Calculations on Al at the Ge position in skutterudite BaPt4Ge12 (4.17% Al-doped) with DFT-r2SCAN yield a density of electronic states g(E) within roughly 0.4 eV on either side of the Fermi level of 0.464 states/eV per atom.

Calculations on Zn at the Si position in monoclinic Sc4SiAsS2 in P2/m (site fraction 1/4) with DFT (LDA) yield a density of electronic states g(E) within roughly 0.4 eV on either side of the Fermi level of 0.366 states/eV per atom.

With HISS, we obtain for Ti at the W position in rhombohedral ordered ZrW0.5Mo1.5 in R-3m (site fraction 1/4) a density of electronic states g(E) within roughly 0.4 eV on either side of the Fermi level of 0.440 states/eV per atom.

Calculations on a neutral Sb-on-Y antisite in tetragonal Y2Sc2CSb2 in I4/mmm (35-atom simulation cell) with DFT (LDA) yield a density of electronic states g(E) within roughly 0.4 eV on either side of the Fermi level of 0.684 states/eV per atom.